Calculations on substitutional Rh at a top-layer Ni site of the Ni-terminated δ-Ni2Si(100) surface (lattice constants ordered b < a < c) with rev-vdW-DF2 (remark: run without spin, though it may be magnetic) yield a height of the rhodium atom over the uppermost atoms of the pristine surface of 0.20 Å, an off-site relaxation distance of rhodium of 0.20 Å, a nearest-neighbor Rh–Si distance of 2.35 Å, a nearest-neighbor Rh–Ni distance of 2.61 Å, a Bader charge of the rhodium atom of -0.61 e and a max. host atom displacement of 0.05 Å.

With rev-vdW-DF2, we obtain for substitutional Rh on one Si site 4.2 Å below the Si-terminated TaSi2(10-12) surface a height of the rhodium atom over the uppermost atoms of the pristine surface of -4.00 Å, an off-site relaxation distance of rhodium of 0.16 Å, a nearest-neighbor Rh–Si distance of 2.47 Å, a nearest-neighbor Rh–Ta distance of 2.66 Å, a Bader charge of the rhodium atom of -0.91 e and a max. host atom displacement of 0.24 Å.